DFT results

| formula | system | functional | remark | result |
|---|---|---|---|---|
| [Ag(CN)2]⁻ in aqueous solution | linear, singlet, ligand bound by 2 C; ligand, in any protonation state: cyanide | ωB97M-V/SMD//B3LYP-D4 with 12 explicit outer waters | - | total IAO charge on the outer water molecules -0.19 e |
| atomic N adsorbed on W(110) | - | optB88-vdW//rev-vdW-DF2 | the same calculation in rev-vdW-DF2 missed its lab check | formation energy with NH3(g) and H2(g) as reference states -1.12 eV |
| am-Al2O3 with 7.2 F per nm² of surface | reaction Al* + 3 F* + 3 Ga(NMe2)3(g) → Al vacancy + Al(NMe2)3(g) + 3 GaF(NMe2)2(g) at a top Al atom (originally bonded to 2 O and 2 F), 1.11 nm² cell | ωB97M-V//r2SCAN+rVV10 | r2SCAN+rVV10 missed its lab check on which materials etch; one patch of a glass that a learned potential made; the surface is metastable, as it has a lower form | overall ΔE per removed atom 4.14 eV |
| cation-anion co-doped m-ZrO2 (P21/c), Gd on 12.5% of cation sites, F on 6.25% of anion sites | stress-free, one quasi-random Zr28Gd4O60F4 cell | DFT-HSE06 | not checked against measurements; 4f levels left out | calculated bandgap energy (counting any defect levels) 5.47 eV |